Calculated properties

When GaS [P63/mmc] (started as wurtzite) is calculated with PBEsol, the average band velocity magnitude at E_F is 6.359 10⁵ m/s.
We ran SevenNet-l3i5 (machine-learned potential) on orthorhombic Zr₆TiV₃Ag₂ [Cmmm] and found that its enthalpy of formation is 0.01 eV/atom.
We ran PBEsol+D3 on BaSr4SnS6 [C2/m] and found that its calculated minimum direct band gap is 2.384 eV.
When wurtzite MnSe is calculated with SCAN (remark: not the ground state), the effective mass of electrons is 0.08 m0.
When trigonal Sr₃Cu₂Zn₂Sb₄ [P3̄m1] is calculated with PBEsol, the Hill shear modulus is 14.44 GPa, the Young's modulus (Voigt–Reuss–Hill average) is 39.60 GPa, the elastic tensor component C11 is 112.5 GPa, the elastic tensor component C12 is 36.17 GPa, the elastic tensor component C13 is 27.68 GPa and the elastic tensor component C33 is 68.63 GPa.
When scheelite-type SrMoO4 [I41/a] (at 12 GPa) is calculated with HSE06+BSE, the lowest direct exciton binding energy is 1.455 eV, the spectral position of the lowest-energy bright exciton is 4.108 eV and the index of refraction n at a wavelength of 589 nm accounting for electron-hole attraction is 2.045. Experimentally, SrMoO4 (I41/a) at ambient pressure has a refractive index of 1.91 (at 589 nm).
We ran r2SCAN on rhombohedral CaInAsSe [R3m] and found that its effective mass of electrons is 0.07 m0.
We ran SevenNet-l3i5 (machine-learned potential) on trigonal Lu₂CN₂O₂ [P3̄m1] (remark: without LO-TO splitting) and found that its highest-frequency Γ mode without LO–TO splitting is 2204 cm-1.
We ran LAK on trigonal NbVBr₆ [P3̄1m] (in the NbVI₆ lattice) and found that its largest on-site spin moment is 2.544 Bohr magnetons.
When cubic TaZn₇ [Fm3̄m] (uniaxial [111] strain of +1.5%) is calculated with PET-OMAD-S (machine-learned potential), the total energy per atom referenced to zero strain is 1.472 meV/atom and the stress along the uniaxial loading direction (positive for tension) is 2.136 GPa.
We ran PBEsol on tetragonal K₃Mg₂F₇ [I4/mmm] and found that its effective mass of electrons is 0.56 m0.
We ran HSE06 on orthorhombic Cs₂MgCdAg₂S₄ [C222] (in the Cs₂MgZnAg₂S₄ lattice) and found that its calculated minimum direct band gap is 3.174 eV and its median optical transition energy E_med is 7.114 eV.
When orthorhombic FeCoSi [Pnma] (under 2.5 GPa pressure) is calculated with HSE06 (remark: doubtful: the run may have ended in a false, metastable or unconverged electronic or spin state), the near-Fermi-level density of states (DOS, window half-width ≈ 0.4 eV) is 0.346 states/eV per atom, the spin polarization near the Fermi level is -38.45 % and the largest on-site spin moment is 2.789 Bohr magnetons.
We ran HSE06 on cubic Mg₂GeO₄ [Fd3̄m] and found that its calculated band gap E_g is 5.28 eV. In experiments on Mg2GeO4 (spinel, Fd-3m), the optical gap is 5.1 eV (film, spectroscopic ellipsometry).
We ran PBEsol on monoclinic Mg₂ZnCdSeTe₃ [Pm] and found that its enthalpy of formation is -0.66 eV/atom.
We ran LDA on Ni [Fm-3m] (+1.5% biaxial strain in the (110) plane) and found that its orbital magnetic moment μ_L of the most magnetic species is 0.047 Bohr magnetons, its total energy per atom referenced to zero strain is 6.330 meV/atom and its ⟨σ_∥⟩ (tension positive) is 6.893 GPa.